Simulation summary

Al5Ag3 in Amm2 by r2SCAN meta-GGA -> states at the Fermi level per eV per atom of its element (Ag 4d) 0.067, states at the Fermi level per eV per atom of its element (Al 3p) 0.26
AgPdY in Cmcm by r2SCAN meta-GGA -> states at the Fermi level per eV per atom of its element (Y 4d) 0.76, states at the Fermi level per eV per atom of its element (Pd 4d) 0.10, states at the Fermi level per eV per atom of its element (Ag 4d) 0.071
SnLaSb in Cmcm by r2SCAN+rVV10 -> states at the Fermi level per eV per atom of its element (La 5d) 0.43, states at the Fermi level per eV per atom of its element (La 4f) 0.11, states at the Fermi level per eV per atom of its element (Sn 5s) 0.056, states at the Fermi level per eV per atom of its element (Sn 5p) 0.38, states at the Fermi level per eV per atom of its element (Sb 5s) 0.011, states at the Fermi level per eV per atom of its element (Sb 5p) 0.30
Sc2AgZn16 in R3m by r2SCAN meta-GGA -> states at the Fermi level per eV per atom of its element (Sc 3d) 1.08, states at the Fermi level per eV per atom of its element (Ag 4d) 0.032, states at the Fermi level per eV per atom of its element (Zn 3d) 0.007